Computed values

[PBEsol] cubic spinel Ge₂SiN₄ (remark: doubtful): relative total energy vs. the orthorhombic Imma polymorph (form 1) = 79.94 meV per atom